| crystal | symmetry | functional | result |
|---|---|---|---|
| Li3Pa2Se6U | C2/m | DFT-r2SCAN | mean Bader basin volume V_Bader of Li 4.0 Å^3; mean Bader basin volume V_Bader of Pa 22.8 Å^3; mean Bader basin volume V_Bader of U 22.0 Å^3; mean Bader basin volume V_Bader of Se 34.2 Å^3 |
| C6H6BrClKNO3S | P21/c | r2SCAN+rVV10 | mean Bader basin volume V_Bader of K 19.2 Å^3; mean Bader basin volume V_Bader of C 10.5 Å^3; mean Bader basin volume V_Bader of O 18.1 Å^3; mean Bader basin volume V_Bader of N 15.8 Å^3; mean Bader basin volume V_Bader of H 4.9 Å^3; mean Bader basin volume V_Bader of S 5.6 Å^3 |
| Al12Mg16Zn | I-43m | DFT-r2SCAN | mean Bader basin volume V_Bader of Mg 8.3 Å^3; mean Bader basin volume V_Bader of Zn 20.4 Å^3; mean Bader basin volume V_Bader of Al 34.7 Å^3 |
| Ge3S2TeY6 | C2/m | r2SCAN+rVV10 | mean Bader basin volume V_Bader of Y 16.1 Å^3; mean Bader basin volume V_Bader of Ge 34.1 Å^3; mean Bader basin volume V_Bader of Te 37.8 Å^3; mean Bader basin volume V_Bader of S 30.4 Å^3 |
| niobium titanium phosphate | R3c | DFT-r2SCAN | mean Bader basin volume V_Bader of Ti 6.7 Å^3; mean Bader basin volume V_Bader of Nb 8.8 Å^3; mean Bader basin volume V_Bader of P 2.8 Å^3; mean Bader basin volume V_Bader of O 16.3 Å^3 |
| C2F2O6Pb2Ra | R-3m | r2SCAN+rVV10 | mean Bader basin volume V_Bader of Ra 26.3 Å^3; mean Bader basin volume V_Bader of Pb 19.9 Å^3; mean Bader basin volume V_Bader of C 3.0 Å^3; mean Bader basin volume V_Bader of O 13.3 Å^3; mean Bader basin volume V_Bader of F 15.1 Å^3 |
| antimony trisulfate | R-3c | DFT-r2SCAN | mean Bader basin volume V_Bader of Sb 19.0 Å^3; mean Bader basin volume V_Bader of S 3.6 Å^3; mean Bader basin volume V_Bader of O 16.2 Å^3 |
| Ca3Ag2Sn | P-3m1 | DFT-r2SCAN | mean Bader basin volume V_Bader of Ca 15.0 Å^3; mean Bader basin volume V_Bader of Ag 33.9 Å^3; mean Bader basin volume V_Bader of Sn 43.1 Å^3 |